{"compound": "Zr2TiN2", "space_group": "C2/m", "system": "(010) surface, 9.2 Å film", "method": "r2SCAN", "average distance from each atom to its closest neighbor [Å]": 2.115, "distance between the top and bottom atomic planes of the slab [Å]": 7.148, "shortest nearest-neighbor distance [Å]": 2.032}
{"compound": "SnZrS3Se", "space_group": "No. 31", "system": "two-dimensional structure, layer count 5", "method": "HSE06+D3", "cleavage energy E_cl [J m⁻²]": 0.2}
{"compound": "ThNa2F6", "space_group": "No. 162", "system": "neutral V_F center, 27-site supercell", "method": "r2SCAN", "total spin moment per cell [μB]": 1, "maximum local spin moment [μB]": 0.147}
{"compound": "PtScMg(10-10)", "space_group": "No. 189", "system": "12.3 Å thick", "method": "HSE06", "remark": "doubtful: it includes the strain energy of another functional's geometry", "surface formation energy [J m⁻²]": 1.3}
{"compound": "RuNi2Al3", "space_group": "P-3m1", "system": "Ge substituting for Al (next to 6 Ni and 2 Ru), 1 in 18", "method": "PET-MAD-S 1.6 (machine-learned potential)", "substitution energy [eV]": 1.3}
{"compound": "SrPb3O4", "space_group": "No. 65", "method": "r2SCAN+rVV10", "remark": "doubtful: the gap is so narrow that the bands may be crossed or inverted", "theoretical E_gap [eV]": 0.1}
{"compound": "FeCoNi", "space_group": "P4/mmm", "method": "PBEsol", "cell volume per atom [A^3/atom]": 11}
{"compound": "Pd2Pt2Ca2P3", "space_group": "No. 119", "system": "neutral Pd_P center (4-fold site), relative to the pure elements, supercell of 36 atoms", "method": "OFR2", "remark": "doubtful: it includes the strain energy of another functional's geometry", "defect formation energy [eV]": 3.1}
{"compound": "Fe5Ni3B4", "space_group": "Amm2", "system": "neutral Fe vacancy (site 4 of 4), 36-atom cell, from the pure elements", "method": "PBEsol", "defect formation energy [eV]": 2.1}
{"compound": "Ag5La", "space_group": "No. 216", "system": "neutral V_La center, 24-site supercell", "method": "r2SCAN", "density of electronic states g(E) within roughly 0.4 eV on either side of the Fermi level [states/eV per atom]": 0.469}
{"compound": "CuAuK4P2", "space_group": "No. 12", "method": "r2SCAN", "incompressibility [GPa]": 27}
{"compound": "YbCsI3(001)", "space_group": "No. 62", "system": "12.5 Å thick", "method": "r2SCAN", "surface formation energy [J m⁻²]": 0.2}
{"compound": "CuYSi(11-20)", "space_group": "No. 194", "system": "8.2 Å thick", "method": "MACE-MPA-0 (machine-learned potential)", "surface formation energy [J m⁻²]": 1.5}
{"compound": "Al3PtRu2", "space_group": "No. 123", "method": "PET-OMat-S (machine-learned potential)", "remark": "without LO-TO splitting", "highest Γ-point phonon frequency [cm-1]": 352}
{"compound": "Bi2Si3O9", "space_group": "No. 176", "system": "K_Bi center, 1 out of 4", "method": "r2SCAN", "substitution energy [eV]": 2.1}
{"compound": "KCdN3O6", "space_group": "R3", "system": "neutral N vacancy, 33-atom cell", "method": "DSH", "theoretical widest gap in the density of states around E_F [eV]": 6.114, "theoretical HOMO-LUMO gap [eV]": 6.114, "total spin moment per cell [μB]": 1, "maximum local spin moment [μB]": 0.406}
{"compound": "SnGe8Si3", "space_group": "No. 25", "system": "neutral V_Si center (site 2 of 3), relative to the pure elements, supercell of 24 atoms", "method": "PET-MAD-S 1.6 (machine-learned potential)", "defect formation energy [eV]": 3.1}
{"compound": "PtVNb6(100)", "space_group": "No. 139", "system": "4.6 Å thick", "method": "r2SCAN+SOC", "remark": "doubtful: it includes the strain energy of another functional's geometry", "surface formation energy [J m⁻²]": 2.3}
{"compound": "Al2CuAgS4", "space_group": "No. 121", "system": "Co_Al center, 1 out of 8", "method": "MACE-MPA-0 (machine-learned potential)", "substitution energy [eV]": 2.2}
{"compound": "Ba2AgO4", "space_group": "I4/mmm", "system": "(100) surface, 10.3 Å film", "method": "HSE06", "remark": "doubtful: it includes the strain energy of another functional's geometry", "surface formation energy [J m⁻²]": 0.8}
{"compound": "Ga3ZnPd2Ir4Fe2Ti4", "space_group": "No. 42", "method": "BLYP", "density of electronic states g(E) within roughly 0.4 eV on either side of the Fermi level [states/eV per atom]": 0.420, "spin polarization P close to the Fermi level [%]": 8.59, "maximum local spin moment [μB]": 0.662}
{"compound": "ZrV2Ga4", "space_group": "I4/mmm", "method": "r2SCAN-L", "formation energy from the elements [eV atom⁻¹]": -0.4}
{"compound": "MnCuTe2", "space_group": "No. 115", "method": "HSE06", "maximum local spin moment [μB]": 4.463}
{"compound": "Ta4SrO11", "space_group": "No. 182", "system": "P_O center (site 2 of 3), 1 out of 22", "method": "r2SCAN", "substitution energy [eV]": 7.0}